With transition-state theory on HSE06-D3(BJ)//r2SCAN+rVV10, we obtain for the reaction O-AlEt2* + NH3 → O-AlEt(NH2)* + C2H6 (co-reactant's ligand exchange; following O-H* + AlEt3 → O-AlEt2* + C2H6; the grafted Al is bonded to one O and one OH of the surface) on OH-terminated α-cristobalite SiO2(101), 4.9 single SiOH/nm² (lateral cell area of 1.63 nm²) (remark: r2SCAN+rVV10 missed its lab check on barriers) a log10 of the rate of crossing the barrier in s⁻¹ (from the gas at 1 Torr, per free site, 200 °C) of 4.3, a log10 of the rate of crossing the barrier in s⁻¹ (from the gas at 1 Torr, per free site, 300 °C) of 4.0, a log10 of the rate of crossing the barrier in s⁻¹ (from the gas at 1 Torr, per free site, 400 °C) of 3.7, a log10 of the rate constant of crossing the barrier in s⁻¹ (from the adsorbed state, 100 °C) of 2.3, a log10 of the rate constant of crossing the barrier in s⁻¹ (from the adsorbed state, 200 °C) of 4.4 and a log10 of the rate constant of crossing the barrier in s⁻¹ (from the adsorbed state, 300 °C) of 5.8.